{"compound": "orthorhombic ordered LaSe₁.₅S₀.₅", "space_group": "Imm2, no. 44", "method": "PBEsol", "remark": "doubtful", "direction-averaged hole mass mh (harmonic mean) [m_0]": 0.522}
{"compound": "tetragonal Zn₃YMg₂", "space_group": "P4/mmm, no. 123", "method": "PET-MAD-S 1.6 (machine-learned potential)", "Voigt–Reuss–Hill shear modulus [GPa]": 28.94, "polycrystalline Young's modulus (Hill) [GPa]": 74.03, "single-crystal elastic constant C11 [GPa]": 72.58, "single-crystal elastic constant C12 [GPa]": 47.71, "single-crystal elastic constant C13 [GPa]": 43.60, "single-crystal elastic constant C33 [GPa]": 88.69}